Relaxed structures from a DFT study of interstitial H in amorphous Sn-Zn oxide (Sn:Zn = 1:2)

They can include metastable forms and reference structures, such as a clean host or a free molecule. Learned potentials proposed many of the starting structures, and made any amorphous part.

A periodic cell (HO88Sn22Zn44, charge +1), relaxed in r2SCAN:
155
Lattice="12.4303 0 0 0 12.4303 0 0 0 12.4303" pbc="T T T"
O 10.544 9.258 0.006
Sn 0.121 8.876 0.053
O 11.584 2.806 0.354
O 6.391 11.762 0.355
O 9.811 11.917 0.355
Zn 8.002 0.468 0.475
Zn 11.123 0.913 0.517
Zn 0.393 5.885 0.466
Sn 9.132 5.832 0.648
O 2.516 6.523 0.558
O 6.483 2.481 0.716
O 2.021 9.177 0.71
O 2.545 12.183 0.657
Sn 6.393 9.687 0.806
Zn 4.609 12.043 1.099
Zn 4.651 2.743 1.261
O 7.329 5.267 1.575
O 0.923 4.604 1.706
O 0.18 7.575 1.677
Sn 7.961 3.331 1.817
O 9.677 7.279 1.82
O 6.758 7.843 1.775
Sn 10.033 10.473 1.763
O 8.847 1.555 1.861
Zn 1.722 10.729 1.916
O 12.077 10.657 1.918
Sn 5.541 6.171 2.025
O 8.054 10.048 2.089
O 12.046 1.137 2.228
Sn 2.182 7.648 2.224
O 4.274 1.122 2.313
Sn 12.17 3.145 2.272
O 9.848 4.386 2.258
Zn 2.332 1.165 2.435
O 4.372 4.398 2.353
O 5.261 10.491 2.368
O 4.204 7.67 2.501
Zn 2.439 4.509 3.013
Zn 11.294 7.732 3.007
Sn 8.309 8.073 3.078
O 1.587 2.708 3.395
O 2.142 9.331 3.383
O 9.986 11.812 3.353
O 1.572 12.075 3.405
O 10.077 9.133 3.465
Zn 8.73 0.861 3.641
Zn 6.771 10.69 3.615
Sn 11.959 12.088 3.632
O 7.349 3.286 3.737
Zn 4.08 9.723 3.659
O 2.244 6.334 3.817
Zn 5.147 0.782 4.062
O 11.579 3.523 4.143
Sn 10.144 5.111 4.116
O 5.573 5.885 4.147
Zn 5.472 3.869 4.153
O 8.537 6.404 4.177
O 11.63 6.365 4.234
O 6.991 12.412 4.351
Zn 3.986 7.004 4.506
O 7.326 9.081 4.507
O 4.191 11.579 4.741
O 4.941 2.346 5.123
Zn 1.241 9.486 5.074
O 12.023 10.6 5.059
Zn 2.397 12.378 5.12
O 11.994 0.881 5.284
Zn 10.176 9.777 5.336
Sn 0.635 2.711 5.442
Zn 7.117 5.945 5.437
Zn 0.722 6.134 5.403
H 7.099 8.571 5.368
O 4.2 8.751 5.384
O 8.841 1.355 5.562
Zn 8.032 3.147 5.663
O 1.631 4.449 5.772
O 9.553 4.447 5.827
O 2.11 1.527 6.135
O 0.955 7.948 6.181
Sn 7.657 12.223 6.296
O 2.124 10.784 6.366
O 6.925 7.556 6.496
O 10.147 8.237 6.535
O 9.116 10.924 6.497
Zn 10.528 1.463 6.574
O 6.742 4.36 6.562
Sn 4.2 10.7 6.58
Zn 3.955 2.034 6.681
O 6.252 10.778 6.715
Zn 0.158 11.521 6.74
Zn 5.143 7.779 6.945
O 11.762 2.947 7.038
Zn 2.857 4.709 7.182
O 11.91 5.982 7.332
O 3.675 6.452 7.38
Zn 8.622 7.569 7.516
Zn 2.505 8.092 7.45
O 4.075 0.133 7.561
Sn 11.787 7.982 7.648
Sn 10.583 4.515 7.657
O 9.046 3.098 7.883
O 11.86 10.027 7.935
O 7.188 0.763 7.985
O 4.157 9.237 7.982
O 10.1 0.48 8.249
O 3.529 3.227 8.152
Zn 10.09 10.9 8.188
O 9 5.768 8.258
O 0.502 0.025 8.364
Zn 2.352 0.356 8.398
Sn 7.442 4.54 8.418
Zn 6.708 9.838 8.352
O 1.107 8.105 8.825
Zn 5.466 0.347 8.956
O 7.825 8.528 9.022
Sn 8.645 1.588 9.218
Zn 0.929 10.069 9.237
Zn 4.309 6.179 9.278
Zn 11.724 1.01 9.427
O 6.139 5.69 9.444
O 10.632 7.913 9.515
O 5.769 10.96 9.621
O 11.189 4.555 9.68
O 7.473 3.192 9.866
O 2.591 11.037 9.87
O 9.542 10.606 10.002
Zn 4.204 9.782 10.103
O 2.106 1.391 10.152
O 4.982 1.733 10.187
Sn 3.391 2.932 10.158
O 2.936 5.018 10.221
Zn 1.901 6.97 10.223
Zn 11.277 6.369 10.346
O 3.654 7.771 10.253
O 10.292 1.973 10.382
Sn 9.076 8.698 10.596
O 7.793 0.72 10.865
Zn 7.186 11.308 10.876
O 0.345 10.331 11.134
Zn 6.634 6.335 11.167
Zn 10.891 11.178 11.221
O 12.187 0.351 11.328
Zn 6.469 2.297 11.253
Sn 1.657 12.142 11.282
Sn 10.528 3.658 11.354
O 0.38 7.179 11.374
O 8.449 6.873 11.469
O 7.691 9.607 11.715
O 4.782 9.498 12.093
O 3.546 3.195 12.163
Zn 3.478 5.078 12.219
O 10.945 5.529 12.175
Zn 3.817 7.878 12.216
O 8.77 3.955 12.289
O 5.175 6.219 12.422

A periodic cell (HO88Sn22Zn44, charge +1), relaxed in HSE06:
155
Lattice="12.4303 0 0 0 12.4303 0 0 0 12.4303" pbc="T T T"
Sn 0.134 8.836 0.024
O 10.596 9.287 0.071
O 11.559 2.813 0.37
O 6.407 11.749 0.369
O 9.819 11.916 0.389
Zn 8.017 0.471 0.472
Zn 11.144 0.907 0.522
Zn 0.385 5.874 0.458
O 2.516 6.534 0.539
O 6.491 2.503 0.698
Sn 9.133 5.829 0.651
O 1.994 9.18 0.714
O 2.541 12.156 0.657
Sn 6.413 9.682 0.817
Zn 4.615 12.017 1.115
Zn 4.66 2.738 1.245
O 7.321 5.272 1.552
O 0.948 4.57 1.658
O 0.189 7.564 1.661
Sn 7.953 3.343 1.812
O 9.662 7.282 1.808
O 6.758 7.848 1.793
Sn 10.053 10.482 1.797
O 8.819 1.57 1.872
Zn 1.679 10.731 1.925
Sn 5.549 6.17 2.019
O 12.069 10.712 1.999
O 8.074 10.038 2.087
O 12.06 1.142 2.232
Sn 2.186 7.657 2.196
O 4.284 1.117 2.307
Sn 12.212 3.13 2.263
O 4.382 4.403 2.335
O 9.802 4.412 2.256
O 5.28 10.48 2.378
Zn 2.349 1.157 2.463
O 4.2 7.655 2.467
Zn 2.448 4.521 2.976
Zn 11.285 7.719 2.973
Sn 8.317 8.074 3.076
O 1.594 2.72 3.388
O 2.142 9.321 3.374
O 9.987 11.821 3.376
O 1.57 12.085 3.426
O 10.082 9.128 3.465
Zn 8.727 0.863 3.647
Zn 6.795 10.687 3.615
Sn 11.958 12.108 3.648
O 7.342 3.301 3.724
Zn 4.066 9.747 3.664
O 2.234 6.344 3.779
Zn 5.151 0.784 4.073
O 11.591 3.548 4.099
Zn 5.466 3.863 4.137
Sn 10.135 5.111 4.102
O 5.566 5.886 4.127
O 8.541 6.408 4.167
O 11.605 6.369 4.223
O 6.993 12.405 4.369
Zn 3.98 7.016 4.459
O 7.352 9.078 4.508
O 4.186 11.579 4.752
O 4.925 2.351 5.123
Zn 1.237 9.493 5.07
O 12.029 10.629 5.081
Zn 2.386 12.374 5.143
O 11.976 0.925 5.261
Zn 10.183 9.785 5.343
Sn 0.622 2.731 5.427
Zn 7.107 5.947 5.419
Zn 0.716 6.153 5.367
H 7.116 8.565 5.358
O 4.188 8.744 5.374
O 8.829 1.355 5.572
Zn 8.038 3.154 5.651
O 9.572 4.44 5.81
O 1.603 4.465 5.772
O 2.09 1.551 6.101
O 0.941 7.952 6.181
Sn 7.665 12.225 6.301
O 2.138 10.773 6.374
O 6.916 7.554 6.478
O 9.113 10.933 6.508
Zn 10.525 1.48 6.579
O 6.76 4.362 6.565
O 10.156 8.252 6.554
Sn 4.205 10.709 6.58
Zn 3.918 2.042 6.676
O 6.246 10.802 6.716
Zn 0.172 11.501 6.77
Zn 5.128 7.772 6.914
O 11.76 2.974 7.017
Zn 2.806 4.717 7.206
O 11.892 5.994 7.37
O 3.664 6.45 7.395
Zn 2.506 8.095 7.443
Zn 8.612 7.567 7.498
O 4.066 0.13 7.559
Sn 10.58 4.52 7.653
Sn 11.787 7.985 7.653
O 9.063 3.098 7.884
O 7.213 0.757 7.987
O 4.179 9.248 7.966
O 11.856 10.019 7.953
O 3.47 3.218 8.16
O 8.994 5.761 8.236
Zn 10.085 10.9 8.204
O 10.109 0.486 8.26
O 0.515 0.027 8.374
Sn 7.455 4.531 8.409
Zn 6.669 9.843 8.351
Zn 2.37 0.321 8.457
O 1.108 8.105 8.819
Zn 5.479 0.358 8.939
O 7.804 8.532 9.002
Sn 8.66 1.591 9.22
Zn 4.324 6.171 9.278
Zn 0.92 10.057 9.258
Zn 11.726 0.995 9.447
O 6.152 5.662 9.443
O 10.613 7.912 9.528
O 5.761 10.971 9.631
O 11.156 4.541 9.684
O 7.497 3.19 9.849
O 2.583 11.038 9.894
O 9.552 10.578 10.019
Zn 4.204 9.787 10.123
O 2.124 1.374 10.195
O 4.992 1.767 10.15
Sn 3.385 2.927 10.158
O 2.946 5.007 10.214
Zn 1.914 6.966 10.215
Zn 11.254 6.356 10.339
O 3.666 7.772 10.251
O 10.289 1.973 10.396
Sn 9.038 8.685 10.561
O 7.799 0.718 10.857
Zn 7.168 11.307 10.896
O 0.354 10.319 11.149
Zn 6.479 2.299 11.234
Zn 6.65 6.296 11.168
O 12.193 0.326 11.338
Zn 10.881 11.132 11.273
Sn 1.653 12.129 11.303
Sn 10.518 3.655 11.362
O 0.377 7.159 11.353
O 8.456 6.873 11.472
O 7.692 9.591 11.714
O 3.553 3.194 12.147
O 4.801 9.495 12.117
Zn 3.48 5.077 12.212
O 10.937 5.521 12.177
Zn 3.866 7.856 12.21
O 8.772 3.967 12.286
O 5.186 6.21 12.424

A periodic cell (O88Sn22Zn44), relaxed in r2SCAN:
154
Lattice="12.4303 0 0 0 12.4303 0 0 0 12.4303" pbc="T T T"
O 5.152 6.222 0.032
Sn 0.084 9.012 0.155
O 11.581 2.813 0.341
O 6.426 11.784 0.335
O 9.817 11.927 0.315
Zn 7.987 0.537 0.429
Zn 11.11 0.928 0.495
Zn 0.431 5.954 0.456
O 6.551 2.52 0.639
Sn 9.165 5.87 0.641
O 2.515 6.527 0.568
O 2.554 12.2 0.646
O 2.05 9.182 0.716
Sn 6.437 9.719 0.824
Zn 4.633 12.003 1.081
Zn 4.722 2.717 1.232
O 7.357 5.272 1.549
O 0.942 4.604 1.666
O 0.188 7.6 1.702
O 6.783 7.837 1.728
Sn 10.026 10.465 1.719
O 12.104 10.537 1.734
O 8.887 1.566 1.821
Sn 8.01 3.348 1.797
O 9.659 7.295 1.857
Zn 1.811 10.733 1.922
Sn 5.572 6.172 2.041
O 8.077 10.071 2.067
O 12.082 1.132 2.194
Sn 12.188 3.155 2.244
O 9.897 4.389 2.226
Sn 2.193 7.659 2.234
O 4.313 1.095 2.285
O 4.424 4.378 2.344
Zn 2.363 1.167 2.363
O 5.289 10.495 2.401
O 4.221 7.657 2.529
Zn 2.483 4.49 2.945
Zn 11.282 7.733 3.024
Sn 8.274 8.087 3.14
O 10.047 11.832 3.275
O 1.616 2.694 3.371
O 2.208 9.345 3.393
O 1.581 12.083 3.385
O 10.088 9.156 3.456
Zn 8.721 0.846 3.592
Sn 11.979 12.141 3.644
O 7.442 3.265 3.727
Zn 4.185 9.614 3.72
Zn 6.794 10.553 3.745
O 2.243 6.299 3.785
Zn 5.179 0.685 4.012
O 11.596 3.487 4.124
Zn 5.567 3.814 4.14
Sn 10.162 5.095 4.098
O 5.601 5.842 4.151
O 11.661 6.332 4.202
O 8.545 6.351 4.154
O 7.018 12.359 4.316
Zn 3.975 6.893 4.521
O 7.224 8.924 4.556
O 4.213 11.518 4.784
O 4.925 2.283 5.02
O 12.046 10.609 5.002
Zn 1.269 9.508 5.058
Zn 2.434 12.344 5.097
O 12.036 0.875 5.32
Zn 10.171 9.766 5.32
Sn 0.689 2.721 5.416
Zn 7.153 5.88 5.392
Zn 0.742 6.117 5.389
O 8.908 1.294 5.503
O 4.153 8.596 5.451
O 1.693 4.446 5.748
Zn 8.171 3.09 5.762
O 9.61 4.498 5.839
O 0.953 7.949 6.118
O 2.144 1.492 6.153
Sn 7.681 12.219 6.27
O 2.141 10.778 6.393
O 6.758 4.174 6.516
O 10.165 8.196 6.484
O 9.127 10.911 6.468
Zn 10.547 1.543 6.638
Zn 4.065 2.079 6.637
Sn 4.215 10.776 6.684
O 6.266 10.809 6.737
Zn 0.135 11.566 6.704
Zn 5.265 7.77 6.882
O 11.907 2.979 7.04
O 6.863 6.816 7.054
Zn 2.819 4.69 7.261
O 11.962 6.008 7.344
Zn 2.581 8.096 7.325
O 3.648 6.42 7.421
Zn 8.678 7.55 7.504
O 4.096 0.201 7.597
Sn 11.818 8.02 7.609
O 9.305 2.942 7.716
Sn 10.646 4.513 7.673
O 11.802 10.07 7.85
O 7.227 0.787 7.945
O 4.316 9.238 7.99
O 3.402 3.101 8.139
Zn 2.282 0.754 8.202
Zn 10.038 10.889 8.184
O 10.151 0.442 8.268
Sn 7.273 4.871 8.312
O 9.069 5.723 8.305
Zn 6.665 9.849 8.393
O 0.566 12.383 8.409
O 1.173 8.304 8.702
Zn 5.51 0.414 8.978
O 7.901 8.592 8.962
Sn 8.683 1.668 9.141
Zn 0.938 10.279 9.116
Zn 4.191 6.222 9.33
Zn 11.727 0.976 9.433
O 10.652 7.938 9.472
O 7.554 3.343 9.638
O 6.011 5.683 9.611
O 11.293 4.593 9.683
O 5.811 11.032 9.657
O 2.652 10.988 9.938
O 9.515 10.649 10.014
O 2.154 1.397 10.134
O 5.098 1.841 10.189
Sn 3.449 2.925 10.207
Zn 4.266 9.859 10.194
O 10.319 2.026 10.346
O 3.041 4.912 10.258
Zn 11.332 6.419 10.335
Zn 1.849 7.558 10.321
O 3.682 7.847 10.314
Sn 9.102 8.721 10.596
O 7.825 0.825 10.809
Zn 7.297 11.362 10.856
Zn 6.632 2.519 11.148
O 0.332 10.35 11.098
Zn 10.912 11.209 11.186
Sn 1.691 12.147 11.244
O 12.221 0.386 11.317
Sn 10.57 3.701 11.328
Zn 6.638 6.367 11.259
O 0.352 7.321 11.404
O 8.467 6.889 11.454
O 7.648 9.597 11.66
O 3.498 3.142 12.241
O 8.803 3.993 12.25
Zn 3.45 5.05 12.234
O 10.984 5.57 12.168
O 4.783 9.545 12.163
Zn 3.873 7.885 12.286
O 10.478 9.237 12.384

A periodic cell (HO88Sn22Zn44, charge -1), relaxed in r2SCAN:
155
Lattice="12.4303 0 0 0 12.4303 0 0 0 12.4303" pbc="T T T"
O 5.219 6.167 0.027
Sn 0.208 8.751 0.007
O 10.624 9.164 0.099
O 11.551 2.814 0.368
Zn 0.517 5.824 0.407
O 6.381 11.762 0.372
O 9.863 11.906 0.365
Zn 8.042 0.428 0.477
Zn 11.171 0.902 0.537
O 2.591 6.513 0.577
O 6.477 2.474 0.733
Sn 9.108 5.81 0.687
O 2.043 9.163 0.729
O 2.552 12.174 0.656
Sn 6.376 9.657 0.831
Zn 4.609 12.066 1.135
Zn 4.665 2.755 1.33
O 0.973 4.568 1.703
O 7.327 5.253 1.681
O 0.243 7.5 1.673
O 6.794 7.832 1.792
Sn 10.074 10.454 1.776
O 8.82 1.536 1.885
Sn 7.94 3.309 1.858
O 9.66 7.198 1.927
Zn 1.707 10.717 1.914
O 12.098 10.688 1.999
Sn 5.524 6.205 2.093
O 8.09 10.061 2.062
O 12.132 1.168 2.221
O 4.246 1.13 2.345
Sn 12.155 3.175 2.288
O 9.839 4.366 2.303
Sn 2.262 7.636 2.251
Zn 2.298 1.173 2.445
O 4.394 4.413 2.411
O 5.269 10.52 2.371
O 4.251 7.748 2.468
Zn 11.326 7.729 2.96
Zn 2.466 4.511 3.066
Sn 8.303 8.085 3.143
O 10.016 11.889 3.251
O 2.121 9.326 3.397
O 1.565 12.074 3.421
O 1.6 2.726 3.456
O 10.104 9.123 3.479
Zn 4.093 9.685 3.626
Zn 6.861 10.757 3.553
Sn 11.957 12.107 3.643
Zn 8.694 0.836 3.685
O 7.353 3.24 3.785
O 2.297 6.337 3.867
Zn 5.129 0.772 4.111
Sn 10.099 5.146 4.148
O 11.594 3.585 4.155
Zn 5.506 3.908 4.202
O 5.546 5.926 4.232
O 8.49 6.44 4.321
O 11.586 6.406 4.271
O 6.951 0.012 4.395
O 7.302 9.131 4.475
O 4.129 11.617 4.774
Zn 3.924 6.862 4.997
Zn 1.159 9.51 5.043
Zn 2.373 0.004 5.122
O 4.832 2.391 5.074
O 11.93 10.636 5.128
O 11.999 0.938 5.25
O 4.259 8.826 5.35
H 9.032 11.106 5.262
Zn 0.714 6.139 5.395
Zn 10.078 9.787 5.39
Sn 0.633 2.747 5.454
O 8.879 1.27 5.614
Zn 7.044 5.956 5.569
Zn 8.051 3.051 5.717
O 9.554 4.388 5.835
O 1.61 4.467 5.832
Zn 6.148 8.742 5.916
O 2.084 1.545 6.219
O 0.894 7.972 6.167
O 2.029 10.818 6.32
Sn 7.748 12.031 6.336
Zn 10.566 1.442 6.598
O 6.74 4.26 6.572
Sn 4.082 10.726 6.627
Zn 3.998 2.066 6.688
O 10.066 8.317 6.655
O 6.126 10.66 6.654
Zn 0.157 11.468 6.814
O 3.631 6.44 7.01
O 6.637 7.264 6.986
O 11.766 2.944 7.063
Zn 2.857 4.723 7.277
O 11.854 5.977 7.314
Zn 2.538 8.076 7.364
O 4.02 0.171 7.579
O 8.514 10.646 7.551
Sn 10.561 4.488 7.671
Zn 8.556 7.566 7.674
Sn 11.778 7.957 7.679
O 7.136 0.79 7.902
O 9.046 3.055 7.895
O 3.946 9.291 8.005
O 11.941 9.981 8.045
Zn 2.24 0.657 8.244
O 3.442 3.178 8.176
O 10.104 0.429 8.252
O 8.981 5.721 8.264
O 0.456 0.093 8.355
Sn 7.414 4.495 8.433
Zn 5.048 6.993 8.393
Zn 10.204 10.839 8.368
Zn 6.969 9.959 8.474
O 1.162 7.961 8.81
Zn 5.448 0.352 8.93
Sn 8.608 1.525 9.192
O 7.712 8.363 9.254
Zn 1.079 9.894 9.301
O 6.062 5.622 9.389
Zn 11.693 1.002 9.479
O 10.635 7.848 9.555
O 5.771 10.965 9.607
O 11.186 4.525 9.686
O 7.492 3.156 9.89
O 2.619 10.956 9.922
Zn 2.15 6.734 10.031
Zn 4.239 9.716 10.026
O 3.906 7.636 10.076
O 2.11 1.381 10.152
O 4.981 1.75 10.17
Sn 3.372 2.943 10.198
O 9.629 10.51 10.161
O 10.253 1.953 10.396
O 2.657 4.862 10.352
Zn 11.399 6.331 10.359
Sn 9.086 8.637 10.697
O 7.78 0.681 10.864
Zn 7.125 11.284 10.929
Zn 6.557 6.366 11.066
O 0.372 10.262 11.147
Zn 6.454 2.276 11.271
O 0.544 7.088 11.312
Zn 10.983 11.121 11.302
Sn 1.707 12.116 11.255
O 12.23 0.318 11.351
Sn 10.493 3.655 11.359
O 8.393 6.846 11.544
O 7.722 9.626 11.788
Zn 3.908 7.765 12.088
O 4.818 9.423 12.052
O 3.611 3.159 12.203
Zn 3.515 5.051 12.194
O 10.944 5.531 12.192
O 8.754 3.942 12.326

A periodic cell (HO88Sn22Zn44, charge -1), relaxed in HSE06:
155
Lattice="12.4303 0 0 0 12.4303 0 0 0 12.4303" pbc="T T T"
O 5.218 6.17 0.032
Sn 0.217 8.735 0.015
O 10.666 9.19 0.153
O 11.53 2.819 0.388
Zn 0.504 5.825 0.417
O 6.4 11.753 0.388
O 9.878 11.903 0.392
Zn 8.063 0.43 0.475
Zn 11.2 0.894 0.53
O 2.588 6.521 0.572
O 2.548 12.154 0.644
O 6.482 2.498 0.719
Sn 9.101 5.806 0.689
O 2.032 9.156 0.744
Sn 6.395 9.655 0.842
Zn 4.614 12.042 1.142
Zn 4.67 2.752 1.314
O 0.999 4.536 1.668
O 7.308 5.258 1.654
O 0.255 7.492 1.677
O 6.789 7.839 1.812
Sn 10.09 10.458 1.802
O 8.794 1.549 1.896
Sn 7.931 3.321 1.853
O 9.641 7.209 1.906
Zn 1.688 10.715 1.921
O 12.099 10.707 2.045
Sn 5.524 6.206 2.091
O 8.11 10.053 2.059
O 12.17 1.155 2.209
Sn 2.268 7.637 2.244
O 4.252 1.124 2.333
Sn 12.213 3.145 2.28
O 9.78 4.396 2.297
O 4.402 4.419 2.398
O 5.29 10.51 2.38
Zn 2.31 1.158 2.456
O 4.248 7.734 2.455
Zn 11.308 7.704 2.938
Zn 2.475 4.522 3.044
Sn 8.308 8.084 3.14
O 10.03 11.899 3.259
O 2.127 9.316 3.395
O 1.566 12.076 3.438
O 1.605 2.729 3.453
O 10.106 9.116 3.476
Zn 4.094 9.683 3.629
Zn 6.887 10.753 3.555
Zn 8.698 0.834 3.691
Sn 11.965 12.117 3.654
O 7.352 3.258 3.774
O 2.295 6.343 3.852
Zn 5.132 0.768 4.113
O 11.593 3.587 4.104
Sn 10.088 5.133 4.133
Zn 5.505 3.901 4.181
O 5.542 5.925 4.22
O 8.496 6.439 4.307
O 11.564 6.39 4.257
O 6.955 0.007 4.407
O 7.327 9.126 4.476
O 4.128 11.618 4.788
Zn 3.922 6.862 4.992
Zn 1.159 9.515 5.04
O 4.831 2.392 5.07
O 11.935 10.657 5.14
Zn 2.368 12.428 5.14
O 11.981 0.976 5.22
O 4.265 8.823 5.349
H 9.021 11.126 5.252
Sn 0.617 2.755 5.438
Zn 0.695 6.152 5.381
Zn 10.084 9.787 5.385
O 8.872 1.27 5.623
Zn 7.04 5.955 5.555
Zn 8.06 3.058 5.706
O 9.574 4.382 5.823
O 1.577 4.471 5.823
Zn 6.15 8.757 5.905
O 2.065 1.561 6.202
O 0.88 7.977 6.171
O 2.04 10.81 6.321
Sn 7.75 12.041 6.336
Zn 10.567 1.449 6.604
O 6.758 4.261 6.579
Sn 4.085 10.735 6.631
Zn 3.982 2.07 6.676
O 10.078 8.329 6.668
O 6.124 10.674 6.651
Zn 0.179 11.429 6.848
O 11.764 2.964 7.044
O 3.615 6.428 7.017
O 6.638 7.267 6.965
Zn 2.81 4.716 7.282
O 11.839 5.986 7.339
Zn 2.539 8.077 7.368
O 8.516 10.663 7.539
O 4.008 0.174 7.574
Sn 10.562 4.49 7.67
Zn 8.556 7.56 7.662
Sn 11.777 7.96 7.686
O 7.153 0.788 7.906
O 9.062 3.058 7.901
O 3.941 9.306 7.994
O 11.935 9.973 8.07
Zn 2.226 0.71 8.237
O 3.389 3.158 8.177
O 8.982 5.712 8.245
O 0.454 0.117 8.345
O 10.104 0.437 8.268
Sn 7.432 4.489 8.425
Zn 5.055 6.965 8.378
Zn 10.19 10.843 8.392
Zn 6.967 9.981 8.462
O 1.155 7.951 8.809
Zn 5.447 0.363 8.919
Sn 8.616 1.531 9.195
O 7.701 8.375 9.23
Zn 1.071 9.87 9.332
O 6.091 5.616 9.379
Zn 11.688 0.992 9.497
O 10.613 7.841 9.562
O 5.771 10.975 9.606
O 11.161 4.52 9.695
O 7.501 3.155 9.87
O 2.607 10.945 9.943
Zn 2.153 6.74 10.047
Zn 4.238 9.722 10.024
O 4.984 1.782 10.145
O 3.906 7.645 10.08
O 2.121 1.374 10.174
Sn 3.365 2.94 10.199
O 9.637 10.482 10.181
O 2.669 4.854 10.338
O 10.247 1.961 10.41
Zn 11.38 6.328 10.367
Sn 9.052 8.624 10.669
O 7.785 0.682 10.858
Zn 7.1 11.286 10.949
Zn 6.56 6.336 11.074
O 0.382 10.248 11.172
O 12.24 0.294 11.346
Zn 6.462 2.278 11.257
O 0.53 7.089 11.316
Zn 10.981 11.071 11.35
Sn 1.708 12.109 11.256
Sn 10.488 3.655 11.371
O 8.396 6.845 11.545
O 7.715 9.609 11.784
Zn 3.932 7.773 12.095
O 4.835 9.434 12.077
O 3.612 3.163 12.189
Zn 3.513 5.057 12.186
O 10.935 5.524 12.201
O 8.755 3.954 12.319

A periodic cell (HO88Sn22Zn44, charge +1), relaxed in r2SCAN:
155
Lattice="12.4303 0 0 0 12.4303 0 0 0 12.4303" pbc="T T T"
O 5.183 6.126 0.065
O 10.627 9.22 0.078
O 11.599 2.819 0.362
Zn 0.492 5.827 0.405
O 6.383 11.741 0.362
O 9.835 11.917 0.392
Zn 8.011 0.436 0.509
Zn 11.173 0.909 0.546
Sn 9.065 5.84 0.614
O 2.561 6.516 0.583
O 2.008 9.193 0.715
O 2.55 12.182 0.652
O 6.485 2.487 0.762
Sn 6.382 9.657 0.815
Zn 4.601 12.055 1.109
Zn 4.664 2.767 1.323
O 0.235 7.521 1.625
O 7.336 5.266 1.669
O 0.886 4.621 1.769
O 6.764 7.841 1.834
Sn 10.082 10.464 1.791
O 8.813 1.531 1.912
Sn 7.963 3.325 1.871
O 9.628 7.189 1.882
Zn 1.677 10.748 1.911
O 8.102 10.032 2.035
O 12.076 10.79 2.015
Sn 5.509 6.194 2.12
Sn 2.234 7.657 2.239
O 4.261 1.125 2.333
O 11.92 1.224 2.319
Sn 12.049 3.225 2.321
O 9.898 4.329 2.337
O 4.373 4.4 2.447
O 5.302 10.522 2.382
Zn 2.324 1.218 2.463
O 4.226 7.74 2.481
Zn 11.311 7.632 2.886
Zn 2.412 4.518 3.075
Sn 8.31 8.077 3.137
O 10.14 9.075 3.43
O 2.135 9.357 3.379
O 9.952 11.761 3.444
O 1.549 12.13 3.418
O 1.563 2.724 3.459
Zn 6.896 10.745 3.521
Zn 4.106 9.649 3.578
Zn 8.738 0.839 3.686
Sn 11.934 12.135 3.666
O 7.363 3.288 3.797
O 2.269 6.361 3.868
Zn 5.109 0.774 4.072
O 11.589 3.595 4.236
Zn 5.478 3.886 4.193
Sn 10.102 5.143 4.184
O 5.527 5.928 4.246
O 8.483 6.437 4.317
O 11.561 6.436 4.31
O 6.962 12.426 4.391
O 7.462 9.204 4.547
O 4.171 11.62 4.793
Zn 3.886 6.848 4.993
O 4.946 2.344 5.136
Zn 1.242 9.484 5.058
O 12.03 10.626 5.103
Zn 2.389 12.404 5.116
O 11.986 0.901 5.33
O 4.283 8.85 5.343
Zn 10.367 9.623 5.278
Zn 0.723 6.138 5.386
Sn 0.631 2.734 5.473
O 8.843 1.277 5.632
Zn 7.034 5.916 5.555
Zn 8.048 3.104 5.698
O 1.614 4.459 5.832
Zn 6.154 8.669 5.795
O 9.534 4.425 5.882
O 2.094 1.516 6.223
O 0.929 7.963 6.181
Sn 7.543 12.265 6.34
O 2.088 10.778 6.372
Zn 10.543 1.456 6.643
O 6.728 4.259 6.602
H 8.523 9.995 6.618
Sn 4.133 10.735 6.622
O 9.025 10.825 6.557
Zn 3.996 2.083 6.7
O 10.084 8.302 6.652
O 6.259 10.672 6.727
Zn 0.187 11.507 6.784
O 3.616 6.45 7.014
O 6.635 7.258 6.953
O 11.769 2.931 7.101
Zn 2.825 4.727 7.298
O 11.873 5.977 7.352
Zn 2.593 8.108 7.41
O 4.051 0.159 7.589
Zn 8.562 7.476 7.581
Sn 10.577 4.483 7.699
Sn 11.813 7.956 7.684
O 9.042 3.041 7.909
O 7.117 0.746 8.041
O 4.207 9.28 8.017
O 11.909 9.992 7.975
Zn 2.238 0.67 8.235
O 3.409 3.172 8.186
O 10.041 0.41 8.262
O 8.994 5.717 8.308
Zn 10.204 10.88 8.314
O 0.459 0.045 8.389
Sn 7.423 4.495 8.45
Zn 5.008 6.942 8.392
Zn 6.384 9.681 8.508
O 1.2 8.037 8.81
Zn 5.357 0.348 9.048
O 7.835 8.608 8.992
Sn 8.625 1.56 9.262
Zn 1.026 9.987 9.252
O 6.083 5.658 9.384
Zn 11.709 0.999 9.492
O 10.641 7.884 9.559
O 11.196 4.524 9.7
O 5.705 10.989 9.717
O 7.504 3.189 9.931
O 2.609 10.968 9.918
Zn 2.134 6.754 10.045
O 2.099 1.374 10.142
O 3.889 7.659 10.089
O 9.56 10.575 10.074
O 4.974 1.808 10.206
Sn 3.335 2.956 10.217
Zn 4.15 9.742 10.182
Zn 11.37 6.338 10.347
O 10.284 1.959 10.404
O 2.661 4.881 10.359
Sn 9.051 8.663 10.599
O 7.781 0.708 10.902
Zn 7.192 11.294 10.895
Zn 6.498 6.28 11.12
O 0.333 10.282 11.099
Zn 6.453 2.306 11.302
O 0.532 7.075 11.285
Zn 10.922 11.119 11.298
Sn 1.685 12.123 11.261
O 12.209 0.315 11.369
Sn 10.524 3.659 11.379
O 8.344 6.855 11.451
O 7.67 9.578 11.71
Zn 3.901 7.725 12.107
O 4.773 9.402 12.117
O 3.541 3.141 12.236
Zn 3.446 5.025 12.237
O 10.918 5.556 12.182
O 8.773 3.935 12.345
Sn 0.201 8.758 12.376
